Simulation summary

compound & case & theory & remark & result \\
\hline
substitutional Rh on one Al site 1.1 Å below the Al-terminated Al3Ti(110) surface & - & BEEF-vdW on rescaled rev-vdW-DF2 geometries & the same calculation in rev-vdW-DF2 missed its lab check on pure metals & substitution energy E_sub (Rh on the Al site, elemental solid reference states) -0.39 eV; energy of the impurity at this site relative to the same kind of site 4.0 Å deep (negative means more stable here) -0.85 eV \\
single palladium solute atom on a substitutional site 2.2 Å below the (111) surface of rhodium & - & RPBE on rescaled rev-vdW-DF2 geometries & the same calculation in rev-vdW-DF2 missed its lab check on pure metals & substitution energy E_sub (Pd on the Rh site, elemental solid reference states) 0.33 eV; energy of the impurity at this site relative to the same kind of site 4.3 Å deep (negative means more stable here) 0.01 eV \\
Zn on Ti's site in amorphous Ru50Ti50 & mean over sites & PBEsol on r²SCAN geometries & not checked against measurements; a learned potential made the glass; only 1 site gave a value & E_sub (vs. bulk Zn and bulk Ti) 0.65 eV \\
Sn in place of one Al atom in the top plane of the Al-terminated NiAl(100) surface & - & r²SCAN+rVV10 on rescaled rev-vdW-DF2 geometries & the same calculation in rev-vdW-DF2 missed its lab check on pure metals; the clean slab may be magnetic & formation energy of substitutional Sn on the Al site (relative to bulk solid α-Sn and Al) -0.08 eV \\
substitutional beryllium on an ruthenium site in a-Ru72B28 & mean across local environments, one per site & PBEsol on r²SCAN geometries & not checked against measurements; a learned potential made the glass & E_sub (vs. bulk Be and bulk Ru) -0.53 eV \\
Zn_Mo in MoSi2(110) (tetragonal, Mo/Si termination, site depth 4.6 Å) & - & r²SCAN+rVV10 on rescaled rev-vdW-DF2 geometries & the same calculation in rev-vdW-DF2 missed its lab check on pure metals & substitution energy E_sub (Zn on the Mo site, elemental solid reference states) 4.03 eV \\
Ag in place of one Ti atom 1.1 Å below the Si/Ti-terminated Ti5Si3(0001) surface & - & BEEF-vdW on rescaled rev-vdW-DF2 geometries & the same calculation in rev-vdW-DF2 missed its lab check on pure metals & substitution energy E_sub (Ag on the Ti site, elemental solid reference states) 2.28 eV; energy of the impurity at this site relative to the same kind of site 3.8 Å deep (negative means more stable here) -0.06 eV \\
H_Al in RuAl(100) (Al-terminated, top-plane site) & H at the side of the vacancy, vacancy formation included & RPBE on rescaled rev-vdW-DF2 geometries & the same calculation in rev-vdW-DF2 missed its lab check on pure metals & substitution energy of H for Al, H from gaseous ½ H2, Al returned to solid Al 1.83 eV; energy of the impurity at this site relative to the same kind of site 5.8 Å deep (negative means more stable here) -2.11 eV \\
substitutional H on one Si site 4.2 Å below the Si-terminated TaSi2(10-12) surface & H at the side of the vacancy, vacancy formation included & BEEF-vdW on rescaled rev-vdW-DF2 geometries & the same calculation in rev-vdW-DF2 missed its lab check on pure metals & substitution energy of H for Si, H from gaseous ½ H2, Si returned to solid Si 2.60 eV \\
substitutional rhenium on an tantalum site in a-Ta50Si20N30 & mean across local environments, one per site & RPBE on r²SCAN geometries & not checked against measurements; a learned potential made the glass & E_sub (vs. bulk Re and bulk Ta) 1.23 eV \\
substitutional platinum on an nickel site in a-Ni55W45 & mean across local environments, one per site & RPBE on r²SCAN geometries & not checked against measurements; a learned potential made the glass & E_sub (vs. bulk Pt and bulk Ni) -0.16 eV \\
Hf substituting for one Ni atom at a depth of 1.6 Å in Ni/Si-terminated NiSi(010) & off-site relaxation of Hf, indices for a cell with b < a < c & RPBE on rescaled rev-vdW-DF2 geometries & the same calculation in rev-vdW-DF2 missed its lab check on pure metals; metastable, as a structure with a displaced host atom lies lower & energy to replace one nickel atom with hafnium, using solid hafnium and ferromagnetic solid nickel as reservoirs 0.63 eV; energy of the impurity at this site relative to the same kind of site 5.0 Å deep (negative means more stable here) -1.45 eV \\